With DFT (r2SCAN), we obtain for Ge3TeI2Br2 in C2 an ion-clamped dielectric constant of 7.56, a lowest Γ-point optical vibrational wavenumber of 11 1/cm, a highest zone-centre vibrational frequency including the LO shift of 211 1/cm and an average frequency of the IR-active modes of 39 1/cm.
Calculations on Dy2Ti3O9 in Pnma with DFT (r2SCAN) yield an ion-clamped dielectric constant of 5.28, a min. optical phonon freq. of 33 1/cm, a highest zone-centre vibrational frequency including the LO shift of 1019 1/cm, a largest principal Born effective charge of Ti of 6.41 e and a maximum principal refractive index n_max of 2.31.
Calculations on CsLuGeO4 in Pna21 with DFT (r2SCAN) yield an ion-clamped dielectric constant of 2.73, a lowest Γ-point optical vibrational wavenumber of -58 1/cm and a highest zone-centre vibrational frequency including the LO shift of 919 1/cm.
With DFT (r2SCAN), we obtain for AgOCN in P21/m an ion-clamped dielectric constant of 3.47.
With DFT (r2SCAN), we obtain for delafossite LaCuO2 in R-3m an ion-clamped dielectric constant of 4.57, a lowest Γ-point optical vibrational wavenumber of 115 1/cm and a highest zone-centre vibrational frequency including the LO shift of 700 1/cm.
Calculations on Mg2SiTe4 in Pnma with DFT (r2SCAN) yield an ion-clamped dielectric constant of 7.35, a lowest Γ-point optical vibrational wavenumber of 31 1/cm and a highest zone-centre vibrational frequency including the LO shift of 389 1/cm.
With DFT (r2SCAN), we obtain for K2PdTe2 in Immm an ion-clamped dielectric constant of 6.79.
With DFT (r2SCAN), we obtain for Sr2AgBiS4 in Cmmm an ion-clamped dielectric constant of 8.14, a min. optical phonon freq. of -72 1/cm and a highest zone-centre vibrational frequency including the LO shift of 281 1/cm.